Computed values

trigonal TiO2 [P3121], -0.8% uniaxial strain along [1-100] by PBEsol => theoretical minimum direct band gap 3.476 eV [experiment: unstrained TiO2 (anatase, I41/amd): smallest direct gap 3.5 eV]
SbNbO4 [Cmmm] by TPSS => theoretical minimum direct band gap 0.459 eV [experiment: SbNbO4 (Pna21): band gap 3.12 eV (powder)]
tetragonal RbMg2AsS [I-4m2] by r2SCAN0 => theoretical minimum direct band gap 2.586 eV
defect chalcopyrite CdGa2Se4, +4.5% biaxial strain in the (001) plane, other dimensions held by HSE06 => theoretical minimum direct band gap 2.071 eV [experiment: unstrained CdGa2Se4 (thiogallate, I-4): smallest direct gap 2.32 eV (300 K, allowed transition, optical)]
rhombohedral Mg2TiGeO6 [R3] by RPBE => theoretical minimum direct band gap 3.143 eV
Ge2PBr, 2D sheet, +2.4% uniaxial strain along a shortest lattice vector by HSE06@PBE => theoretical minimum direct band gap 1.622 eV
monoclinic ScAlN2 [C2/m] by GW (G0W0@PBE) => theoretical minimum direct band gap 2.988 eV
hexagonal K6ZnS4 [P63mc] by PBE => theoretical minimum direct band gap 1.955 eV
Ge2TeSe, 2D sheet, +2% uniaxial strain along a shortest lattice vector, other dimensions held by LDA => theoretical minimum direct band gap 0.962 eV
trigonal Hf4S7Se [P3m1], -0.75% biaxial strain in the (0001) plane by HSE06@PBE => theoretical minimum direct band gap 1.740 eV
monoclinic SnSiO4 [C2] by HSE06 => theoretical minimum direct band gap 4.907 eV
monoclinic CdSn2O3 [C2/m], -1.2% uniaxial strain along [010] by PBEsol => theoretical minimum direct band gap 1.632 eV
2H-AlP by r2SCAN+rVV10 => theoretical minimum direct band gap 2.923 eV [experiment: AlP (F-43m): smallest direct gap 3.62 eV]
alpha-SnO [P4/nmm] by r2SCAN+D3(BJ) (remark: doubtful: the gap is so narrow that the bands may be crossed or inverted) => theoretical minimum direct band gap 2.209 eV [experiment: smallest direct gap 2.27 eV]
orthorhombic Pb2SnS2Te [Immm], -1.5% biaxial strain in the (001) plane by mBJ => theoretical minimum direct band gap 0.470 eV
tetragonal Sr2HfSnO6 [P4/mmm], at 4.5 GPa by revPBE => theoretical minimum direct band gap 3.062 eV